{"compound": "tetragonal Y4InSe3", "space_group": "I4/mmm", "method": "HSE", "remark": "doubtful: it includes the strain energy of another functional's geometry", "ΔEf [eV/atom]": -1.65}
{"compound": "rhombohedral Pd3Tl2Se2", "space_group": "R-3m", "method": "HSE", "calculated energy gap [eV]": 0.00}
{"compound": "Ti4Rh3", "space_group": "R-3", "system": "neutral Ti vacancy (next to 7 Rh and 1 Ti), 28-atom cell, Rh-rich", "method": "GGA-PBEsol", "formation energy E_f [eV]": 0.93}
{"compound": "Nb3V3Pt2", "space_group": "R32", "system": "(10-10) surface, 6.1 Å film", "method": "HSE", "calculated energy gap [eV]": 0.00}
{"compound": "tetragonal Pd12AgSn3", "space_group": "P4/mmm", "system": "Pb at the Sn position (site 1 of 2), 1 in 6", "method": "GGA-PBEsol", "substitution energy [eV]": 1.00}
{"compound": "tetragonal NbV5W4", "space_group": "P4/mmm", "method": "MACE-MPA-0 (machine-learned potential)", "K0 [GPa]": 248}
{"compound": "Ta3Mo", "system": "thin film exposing the (001) face, about 11 Å thick ({332} on the underlying cubic axes), with W for the outermost Ta", "method": "DFT-LDA", "DOS within ~0.2 eV of EF [states/eV per atom]": 0.793}
{"compound": "monoclinic Zr3Nb2N5", "space_group": "C2/m", "system": "(100) surface, 13.8 Å film", "method": "GGA-PBEsol", "calculated energy gap [eV]": 0.00}
{"compound": "cubic Cu3NiTe4", "space_group": "P-43m", "system": "Sb at the Te position, 1 in 16", "method": "SG4", "remark": "doubtful: it includes the strain energy of another functional's geometry", "substitution energy [eV]": 0.43}
{"compound": "Zn3AsCl3", "space_group": "Pm", "system": "Ge substituting for As, 1 in 4", "method": "r²SCAN", "cell parameter a [Å]": 6.652, "unit-cell parameter b [Å]": 3.890, "unit-cell edge length c [Å]": 6.908, "average bond length at the dopant site (4 nearest neighbors) [Å]": 2.362, "volume change per atom [%]": 0.553}
{"compound": "tetragonal BaAuAl6", "space_group": "P4/mmm", "system": "neutral vacancy on the Al sublattice (9-fold site), 32-atom cell", "method": "r2SCAN+SOC", "DOS within ~0.4 eV of EF [states/eV per atom]": 0.272}
{"compound": "triclinic In3Ga3AlAs7", "space_group": "P1", "system": "neutral Al antisite on the As site (site 5 of 7), 28-atom cell, from the pure elements", "method": "SG4", "remark": "doubtful: it includes the strain energy of another functional's geometry", "formation energy E_f [eV]": 2.38}
{"compound": "Mg2RhAl3", "space_group": "R-3m", "system": "Ir substituting for Rh, 25% Ir", "method": "DFT-LDA", "DOS within ~0.4 eV of EF [states/eV per atom]": 0.359}
{"compound": "cubic Mg2Pt6B", "space_group": "Fm-3m", "system": "neutral Mg antisite on the Pt site, 36-atom cell", "method": "r²SCAN", "average displacement of first-nearest-neighbor atoms away from the defect site [Å]": 0.185, "maximum host-atom displacement [Å]": 0.185}
{"compound": "orthorhombic CsClF2", "space_group": "Pnnm", "method": "SCAN+rVV10", "remark": "doubtful: it includes the strain energy of another functional's geometry", "ΔEf [eV/atom]": -1.92}
{"compound": "rhombohedral Pt3AuSb8", "space_group": "R-3", "method": "HSE", "remark": "doubtful: it includes the strain energy of another functional's geometry", "ΔEf [eV/atom]": -0.47}
{"compound": "monoclinic InGaAl8As4Sb6", "space_group": "Pm", "method": "M05-2X", "calculated energy gap [eV]": 2.65}
{"compound": "trigonal K2PbSnAs2", "space_group": "P3m1", "system": "(11-20) surface, 8.4 Å film", "method": "TM", "calculated smallest valence-to-conduction band gap at the same k-point [eV]": 0.758}
{"compound": "monoclinic Pb2CdO2I2", "space_group": "C2/m", "system": "2D slab, 2 layers", "method": "HSE", "calculated smallest valence-to-conduction band gap at the same k-point [eV]": 3.161, "directional harmonic mean hole mass ⟨1/mh*⟩⁻¹ [mₑ]": 1.005}
{"compound": "orthorhombic BaTeS3", "space_group": "Pnma", "system": "(001) surface, 11.0 Å film", "method": "GGA-PBEsol", "ionization potential [eV]": 4.80}
{"compound": "orthorhombic LuAlSi", "space_group": "Cmcm", "method": "optB88-vdW", "remark": "doubtful: it includes the strain energy of another functional's geometry", "ΔEf [eV/atom]": -0.57}
{"compound": "trigonal HfTiNbN3", "space_group": "P3m1", "system": "(11-20) surface, 4.6 Å film", "method": "HSEsol+SOC", "calculated energy gap [eV]": 0.00}
{"compound": "trigonal PbZnTe2", "space_group": "P3m1", "method": "HSE06+D3", "V/N [Å^3/atom]": 35.1}
{"compound": "SiGeO4", "space_group": "I-4", "method": "RS-DDH", "lowest photon energy hν with α ≥ 10 μm⁻¹ [eV]": 10.07, "reflectance R at λ = 589 nm [%]": 3.295, "n(589 nm)": 1.444, "k (589 nm)": 0.000, "n(193 nm)": 1.514, "k (193 nm)": 0.000}
{"compound": "Cu2HgSiS4", "space_group": "Pmn21", "system": "Ru substituting for Si, 1 in 4", "method": "DFT-LDA", "remark": "doubtful: it includes the strain energy of another functional's geometry", "substitution energy [eV]": 2.16}
{"compound": "orthorhombic Pd4BiAs3", "space_group": "Imm2", "system": "(010) surface, 6.0 Å film", "method": "HSE12s", "DOS within ~0.2 eV of EF [states/eV per atom]": 0.575}
{"compound": "orthorhombic Au3Cu2In", "space_group": "Cmmm", "system": "(010) surface, 12.9 Å film", "method": "HSE", "calculated energy gap [eV]": 0.00}
{"compound": "orthorhombic Zr3FeN", "space_group": "Cmcm", "method": "r2SCAN+rVV10", "ΔEf [eV/atom]": -0.85}
{"compound": "Hf4ZrS10", "space_group": "P-3m1", "system": "V substituting for Hf (site 1 of 2), 1 in 12", "method": "BEEF-vdW", "net μ_spin per cell [Bohr magnetons]": 1, "maximum local spin moment [Bohr magnetons]": 1.122}
{"compound": "Zr3S2Se4", "system": "neutral vacancy on the Se sublattice (site 2 of 2) in a sheet, 27-atom cell, from the pure elements", "method": "MACE-MPA-0 (machine-learned potential)", "formation energy E_f [eV]": 2.15}
{"compound": "trigonal LaAuAsH", "space_group": "P3m1", "system": "(11-20) surface, 8.7 Å film", "method": "PET-OMat-S (machine-learned potential)", "E_surf [J/m²]": 0.63}
{"compound": "orthorhombic Ge7C", "space_group": "Imm2", "system": "neutral Cu in an interstitial position, 32-atom cell, C-rich", "method": "optPBE-vdW", "remark": "doubtful: it includes the strain energy of another functional's geometry", "formation energy E_f [eV]": 1.18}